Simulation summary

We ran TASK on interstitial H near the interface of SiO2 on Si0.5Ge0.5(001) strained to Si (8.6 Å into the Si0.5Ge0.5 from interface 1, bonded to 1 Ge + 1 Si at charge +1, bonded to 1 Si at charge -1) (remark: one site in one model; one charge is only metastable; includes a wider rearrangement of the stack; the same calculation in HSE06 missed its lab check) and found that its 0/-1 CTL relative to the Si$_{0.5}$Ge$_{0.5}$ VBM is -0.08 eV.

We ran r2SCAN meta-GGA on a Si vacancy near the interface of pseudomorphic Si$_{0.5}$Ge$_{0.5}$ on Si(001) (4.8 Å into the Si from interface 1, at a site bonded to 4 Si) (remark: one site in one model; one charge is only metastable; a nearby site is lower; a lower state of another sort isn't counted; the same calculation in HSE06 missed its lab check) and found that its +2/+1 CTL relative to the Si$_{0.5}$Ge$_{0.5}$ VBM is -0.45 eV.